DFT results

formula & space group & functional & remark & highest zone-center phonon frequency [cm⁻¹] \\
\hline
BeHg$_{2}$SSe$_{2}$ & P3m1 & PET-OMat-S (machine-learned potential) & without LO-TO splitting & 273 \\
Al$_{4}$N$_{3}$P & Amm2 & vdW-DF2 & without LO-TO splitting & 626 \\
HgCd4S5 & I-4 & PET-OMat-S+D3(BJ) (machine-learned potential) & without LO-TO splitting & 290 \\
Fe$_{7}$Al & I4/mmm & MEAM (force field) & without LO-TO splitting & 333 \\
Pb3Cd3S2Se4 & P-3m1 & PET-OMat-S (machine-learned potential) & without LO-TO splitting & 228 \\
CTe2 & Cmce & HSE06+D3 & without LO-TO splitting & 1121 \\
ScPd$_{6}$In$_{2}$ & P-62m & PET-MAD-S 1.6 (machine-learned potential) & without LO-TO splitting & 241 \\
PdAgZnCd & F-43m & DFT (PBEsol) & without LO-TO splitting & 170 \\
ordered Hg$_{0.125}$Zn$_{0.875}$S$_{0.875}$Se$_{0.125}$ & P3m1 & PET-MAD-S 1.6 (machine-learned potential) & without LO-TO splitting & 339 \\
ordered Cd$_{0.2}$Hg$_{0.4}$Zn$_{0.4}$Te & R3m & Stillinger-Weber (force field) & without LO-TO splitting & 267 \\
Mn2GeSe4 & I-42m & MACE-MPA-0 (machine-learned potential) & without LO-TO splitting & 254 \\
ordered Mg$_{0.5}$Hg$_{0.25}$Zn$_{0.25}$S & R3m & MACE-MPA-0 (machine-learned potential) & without LO-TO splitting & 358 \\
ordered NiSi$_{0.5}$Ge$_{0.5}$ & Fm-3m & r2SCAN meta-GGA & without LO-TO splitting & 225 \\
ordered Sr$_{0.5}$Ca$_{0.5}$P$_{2}$ & C2 & HSE06 hybrid DFT & without LO-TO splitting & 490 \\
Ta$_{3}$Sb$_{4}$ & I4/mmm & PET-OMAD-S (machine-learned potential) & without LO-TO splitting & 187 \\
Li$_{4}$Au$_{3}$Sb & I4/mmm & r2SCAN meta-GGA & without LO-TO splitting & 372 \\